| Crystal | Symmetry | Method | c33 [GPa] | c44 [GPa] | c66 [GPa] | observed |
|---|---|---|---|---|---|---|
| tetragonal CsPb₂Br₅ | - | DFT (LDA) | 22.1 | 11.8 | 20.0 | - |
| orthorhombic NaMgF₃ (sodium magnesium fluoride) | Pnma | HSEsol | 130 | 41.9 | 47.4 | - |
| orthorhombic PbFeO(BO₃) | Pnma | PBE0 | 106 | 66.8 | 49.6 | - |
| hexagonal close-packed Zn | - | optB86b-vdW | 61.0 | 32.0 | 68.2 | C33 61.6 GPa, C44 37.8 GPa (single crystal), C66 63.6 GPa (hcp, 295 K) |